Computed values

the protonolysis reaction GeCl(OH)$_3$(g) + H$_2$O(g) → Ge(OH)$_4$(g) + HCl(g) was studied in PBE0-D3(BJ)//ωB97X-D3(BJ) (remark: the same calculation in ωB97M-V missed its lab check on activation energies), where its enthalpy barrier at 298 K with respect to the free reactants on the singlet potential energy surface equals 37.0 kJ/mol.
zinc sulfide (ZnS) in #186 (wurtzite structure, in tension along [10-10], other stresses relaxed) was studied in RPBE, where its true stress at 13.8% elongation equals 8.26 GPa and its true stress at 15% elongation equals 7.31 GPa.
Within HSE06-D3(BJ)//r2SCAN+rVV10, the reaction InCl3(g) → InCl2* + Cl* (dissociative adsorption; the two halves go to neighbouring atoms of two dimers in one row) at whichever two nearby dimer atoms give the lowest path (bare Ge and bare Ge) on clean Ge(001)-(2×1) (2.56 nm² cell) (remark: r2SCAN+rVV10 missed its lab check on barriers; a lower path may exist; a state with two lone dangling bonds may have a lower, spin-polarized form; the saddle may be that of another motion) is found to have an activation energy with respect to the adsorbed reactant of 0.47 eV and a transition-state energy relative to the separated reactants of -2.36 eV.
Within PBEsol on r2SCAN geometries, Sn_i in amorphous La$_2$O$_3$ (charge +1, Fermi level at mid-gap, mean over cells' lowest sites) (remark: not checked against measurements; a learned potential made the glass; charge or spin leaves the guest in some cells; the glass settled further in some cells; this method may prefer other sites) is found to have an E$_{sol}$ (ref. bulk Sn) of 0.62 eV and a solution energy relative to a free tin atom of -2.94 eV.
The S$_\text{O}$–S$_\text{O}$ complex in monoclinic hafnium oxide (charge -1, spin 1/2, on the O site with 3 Hf at a mean 2.08 Å and the O site with 3 Hf at a mean 2.08 Å, about C1 symmetry, nucleus: Hf with 5 O at 2.08 to 2.38 Å and 2 S at 2.41 to 2.45 Å, with the most spin) was studied in PBEsol on HSE06 geometries (remark: hardly checked against measurements for such a metal; the orbital term is left out, and may be large; the isotropic part lacks core polarization), where its A$_{iso}$(¹⁷⁷Hf) equals 38.4 MHz and its dipolar ¹⁷⁷Hf hyperfine coupling constant T (A∥ = a$_{iso}$ + 2T) equals 8.29 MHz.
Within ωB97X-D3(BJ), the reactant complex of the gas-phase ligand exchange Ru(MeCp)2 + AlCl3 → Ru(MeCp)Cl + Al(MeCp)Cl2 (singlet) is found to have an entropy difference ΔS vs. free reactants (298 K, 1 bar) of -163.1 J/(mol K) and a net Hirshfeld charge on the first reactant moiety of 0.32 e.
Within r2SCAN+rVV10, polar orthorhombic (Pca21) Hf0.5Zr0.5O2 with Ca on 3.12% of the cation sites and W on 3.12% of the cation sites (stress-free, one quasi-random Hf15Zr15CaWO64 cell, single domain, axis 1 the long one and 3 along the polarization as counted from fluorite) (remark: not checked against measurements) is found to have an elastic stiffness constant C$_{44}$ of 90 GPa, an elastic stiffness constant C$_{55}$ of 89 GPa and an elastic stiffness constant C$_{66}$ of 128 GPa.
The band of the O-H stretch of weakly hydrogen-bonded OH bonded to Si (2 modes per cell) at the reacting site after the step O-H* + SiMe3(NMe2) → O-SiMe3* + HNMe2 on (101)-oriented alpha-cristobalite SiO$_2$ with 4.9 Q3 Si-OH surface sites per nm² (1.6 nm² cell) was studied in r2SCAN+rVV10 (remark: not checked against measurements; the product may have lower forms), where its absolute IR intensity A per cell (E-field perpendicular to the surface) equals 80 km/mol.
Within HSE06 on r2SCAN geometries, a Ga atom (bonded to 4 O; 1.45 Å from the defect) at an O vacancy (charge +2; the missing O was bonded to 3 Ga; nearest metals Ga at 1.4 Å, Ga at 2.0 Å, Ga at 2.3 Å, Ga at 2.7 Å and Ga at 3.3 Å) in am-Ga$_2$O$_3$ (remark: such values missed their lab check; a learned potential made the glass) is found to have a C_Q (e²qQ/h) of ⁷¹Ga of -16.9 MHz.
Within HSE06 hybrid DFT, the F$_\text{O}$–N$_\text{O}$ complex in ordered Hf$_{0.5}$Zr$_{0.5}$O$_2$ in #7 (polar orthorhombic phase, Hf and Zr in alternate (001) planes, charge +1, spin 1/2, on the O site with 1 Hf and 2 Zr at a mean 2.11 Å and the O site with 2 Hf and 1 Zr at a mean 2.11 Å, about C1 symmetry, nucleus: F with 2 Zr at 2.14 to 2.29 Å and 1 Hf at 2.31 Å, part of the defect, 2.85 Å from the atom with the most spin) (remark: this charge is never the stable one; in a test radical the isotropic part was over 25% off the all-electron value) is found to have an isotropic ¹⁹F hyperfine coupling constant of -7.46 MHz and a ¹⁹F axial hyperfine parameter (A∥ − a$_{iso}$)/2 of 1.89 MHz.
Within HSE06 hybrid DFT, the As$_\text{Si}$–Cl$_\text{C}$ complex in 4H-silicon carbide (4H polytype, charge +1, spin 1/2, on the hexagonal site of C and the hexagonal site of Si, about Cs symmetry, nucleus: As with 3 C at 1.91 Å and 3 Si at 2.51 Å, part of the defect, 4.23 Å from the atom with the most spin) (remark: rough, as it's sensitive to the k-mesh; the isotropic part lacks core polarization; in a test radical the isotropic part was over 25% off the all-electron value) is found to have a ⁷⁵As isotropic hyperfine coupling constant a$_{iso}$ of 8.20 MHz and a ⁷⁵As anisotropic HFCC (A∥ − A$_{iso}$)/2 of 0.12 MHz.
Within RPBE//rev-vdW-DF2, SiFI3* dissociation to SiI3* + F* over Si-terminated HfSi(210) (lattice constants b < c < a) (remark: it probably has a faster way to split) is found to have an E$_a$,app (from the gas-phase reactant) of -0.01 eV.
The recoil ejection of Ir from the surface of bare Ir(111) (kick 25° from the outward normal at a random open azimuth to the Ir atom, which has 9 Ir-Ir bonds to the surface and is outermost, 0.76 nm² cell at 0 K, one trajectory after a recoil of 12.25 eV) was studied in r2SCAN molecular dynamics, where its rise in potential energy 18.33 fs into the simulation equals 1.24 eV, its rise in potential energy 34.98 fs into the simulation equals 2.41 eV, its rise in potential energy 52.63 fs into the simulation equals 3.51 eV, its rise in potential energy 71.57 fs into the simulation equals 4.76 eV, its rise in potential energy 95.93 fs into the simulation equals 6.12 eV and its rise in potential energy 123.13 fs into the simulation equals 7.24 eV.
Within r2SCAN+rVV10, tetrakis(dimethylamino)tin (TDMASn) adsorbed on the bare Ni(111) surface (coverage 1.20 per nm², intact) is found to have a Q$_{Bader}$(adsorbate), net of -0.36 e, a work function shift upon adsorption of -0.98 eV and an adsorbate spin magnetic moment from Hirshfeld partitioning (absolute value) of 0.11 μ_B.
Within r2SCAN-D4/SMD//B3LYP-D4 with no outer waters and a literature proton hydration energy, the reaction [Mg(C$_2$H$_3$O$_2$)(H$_2$O)$_5$]⁺(aq) ⇌ [Mg(C$_2$H$_3$O$_2$)(OH)(H$_2$O)$_4$](aq) + H⁺(aq) (ligand, in any protonation state: acetate) (remark: the same calculation in ωB97M-V/SMD missed its lab check; the method's mean absolute error on like measurements is 4.0 log units) is found to have a pKa (25 °C) of 14.5.
Within harmonic transition-state theory on rev-vdW-DF2, Si$_2$H$_6$* → SiH$_3$SiH$_2$* + H* on the Si-terminated NbSi$_2$(10$\bar{1}$2) surface with 7.8 CH$_3$O/nm² preadsorbed (1.53 nm² cell) (remark: this method missed its lab check on clean surfaces' barriers; the surface itself rearranges; an adsorbed state may be short-lived; the barrier may be far too high, as the top wasn't joined to the reactant; no saddle, as the path falls straight to the products) is found to have a 300 °C reverse rate constant per site at unit coverages, log10(k/s⁻¹) of 8.6.
Within r2SCAN with HSE06 band edges, Ir$_\text{Cd}$ in zinc-blende cadmium sulfide in #216 (remark: a charge may not be stable) is found to have a maximum stable charge state of 3 e.
the gas-phase ligand exchange TiH2Br2 + BH3 → TiH3Br + BH2Br was studied in ωB97M-V//ωB97X-D3(BJ) (remark: not checked against measurements), where its molar reaction enthalpy Δ$_r$H at T = 298 K equals 112.3 kJ/mol, its molar Gibbs energy change on reaction at 100 °C and a pressure of 1 bar equals 108.1 kJ/mol, its molar Gibbs energy change on reaction at 200 °C and a pressure of 1 bar equals 106.7 kJ/mol, its molar Gibbs energy change on reaction at 300 °C and a pressure of 1 bar equals 105.2 kJ/mol and its molar Gibbs energy change on reaction at 400 °C and a pressure of 1 bar equals 103.6 kJ/mol.
interstitial O in amorphous In-Ga-O with an In/Ga atomic ratio of 1/5 (mean over 3 sites with 2 In + 1 Ga around the defect's anion, Fermi level at the conduction band minimum, against ½O2) was studied in HSE06 hybrid DFT (remark: a learned potential made the glass; not checked against measurements, and a related check on crystals missed), where its defect formation energy, q = -2 equals -1.90 eV.
Within HISS, an O vacancy near the interface of Al2O3 on Ga-terminated GaAs(001) (5.9 Å into the amorphous Al2O3 from interface 2, the lower cation-terminated (001) face of GaAs against Al2O3, at a site bonded to 3 Al) (remark: one site in one model; includes a wider rearrangement of the stack; a lower structure may be missing; the same calculation in HSE06 missed its lab check) is found to have an effective Hubbard correlation energy U of the defect at charge +1 of -1.38 eV.
N on O's site near the interface of SiO2 on the polar faces of GaN (0.7 Å into the amorphous SiO2 from interface 1, the Ga face, (0001), of GaN against SiO2, at a site bonded to 2 Ga + 1 Si) was studied in HISS (remark: one site in one model; the same calculation in HSE06 missed its lab check), where its +1/0 CTL relative to the GaN VBM equals 1.17 eV and its 0/-1 CTL relative to the GaN VBM equals 2.47 eV.
Within ωB97M-V/SMD//B3LYP-D4, acid hydrolysis of the Si–N bond in the silicon nitride cluster model Si(NH$_2$)$_2$(OH)-NHSiH$_3$ by H$_3$O⁺ in aqueous solution (4 further explicit waters, etchant at 1 mol/L, associative path) (remark: this method missed its lab check) is found to have a G$_{rel}$ of the 4th intermediate (adduct, 25 °C, separated reactants as reference) of -33.0 kJ/mol, a Gibbs free energy of the fifth transition state (3 H transfers) relative to the separated reactants at 25 °C of -4.0 kJ/mol, a free energy of intermediate 5 (adduct) at 25 °C with respect to the separated reactants of -75.1 kJ/mol, a ΔG(TS6, Si–N cleavage) vs. separated reactants at 25 °C of -52.6 kJ/mol and a G(product complex) − G(separated reactants) at 25 °C of -111.1 kJ/mol.
GaAs (F-43m) with F on 6.25% of the As sites (1.4×10²¹ cm⁻³) (periodic array of neutral dopants, at the undoped r2SCAN lattice, site symmetry mm2, no spin-orbit coupling) was studied in TASK on r2SCAN geometries (remark: not checked against measurements; the host is distorted throughout the cell; other states lie between the host-like edges), where its energy separation of filled and empty bands in the doped crystal at the calculated k-points equals 1.297 eV.
Within r2SCAN meta-GGA, monoclinic (P21/c) Hf0.75Zr0.25O2 with Al on 6.25% of the cation sites and compensating vacancies on 1.56% of the O sites (stress-free, one quasi-random Hf23Zr7Al2O63 cell) (remark: not checked against measurements) is found to have a shortest axis of the pseudocubic unit cell of 5.121 Å, a middle pseudocubic lattice parameter of 5.148 Å and a maximum pseudocubic lattice parameter of 5.306 Å.